Calculated properties

Q: What does PBEsol give for MgInAlO4 (space group Imma) (remark: without LO-TO splitting)?
A: The highest zone-center phonon is 648 cm⁻¹.

Q: What does PBEsol give for Ga3B2P3Sb2 (space group R3m) (remark: without LO-TO splitting)?
A: The highest zone-center phonon is 679 cm⁻¹.